Simulation summary

SiOCH model surface of methylated a-SiO2 (2.8 Si-CH3/nm², 1.4 OH/nm²), reaction OH* + Hacac → acac* + H2O (Hacac = acetylacetone (enol)), 1.45 nm² surface unit cell, gas-phase pressure of 10 Pa by transition-state theory on ωB97M-V//r2SCAN+rVV10 (remark: r2SCAN+rVV10 missed its lab check on sticking probabilities; a higher saddle may lie on the way; a lower path may exist; one patch of a glass that a learned potential made; the slab may have a lower form) => log10 of the site-normalised net rate (s⁻¹) at 150 °C, parallel reactions not considered -7.2, log10 of the site-normalised net rate (s⁻¹) at 250 °C, parallel reactions not considered -6.1, log10 of the site-normalised net rate (s⁻¹) at 350 °C, parallel reactions not considered -5.3, log10 of the site-normalised net rate (s⁻¹) at 450 °C, parallel reactions not considered -4.7